{"formula": "Ba3 Fe2 O5", "sg": "Immm, no. 71", "xc": "r²SCAN+U", "bulk modulus B [GPa]": 95}
{"formula": "O1 Ti3 Zn2", "sg": "P4₁32, no. 213", "xc": "DFT (r2SCAN)", "bulk modulus B [GPa]": 150}
{"formula": "Cu2 Ge3 Pr2", "sg": "Cmcm, no. 63", "xc": "DFT (r2SCAN)", "bulk modulus B [GPa]": 94}
{"formula": "N1 Y1 Zr1", "sg": "P6̄m2, no. 187", "xc": "DFT (r2SCAN)", "bulk modulus B [GPa]": 110}
{"formula": "V4O7", "sg": "P-1", "xc": "DFT (r2SCAN)", "bulk modulus B [GPa]": 215}
{"formula": "CoNbO4", "sg": "C2/m", "xc": "DFT (r2SCAN)", "bulk modulus B [GPa]": 195}
{"formula": "Sr₃MgSi₂O₈ (tristrontium magnesium disilicate)", "sg": "C2/c, no. 15", "xc": "DFT (r2SCAN)", "bulk modulus B [GPa]": 110}
{"formula": "Bi2 In2 Se5", "sg": "P3̄m1, no. 164", "xc": "r²SCAN+rVV10", "bulk modulus B [GPa]": 40}
{"formula": "Ba2MoO4", "sg": "I4/mmm", "xc": "DFT (r2SCAN)", "bulk modulus B [GPa]": 125}
{"formula": "In2 Sb1 Te1", "sg": "P4/mmm, no. 123", "xc": "r²SCAN+rVV10", "bulk modulus B [GPa]": 55}
{"formula": "Ba3Fe2WO9", "sg": "P63mc", "xc": "r²SCAN+U", "bulk modulus B [GPa]": 129}
{"formula": "Pr2NiZrO6", "sg": "P21/c", "xc": "r²SCAN+U", "bulk modulus B [GPa]": 165}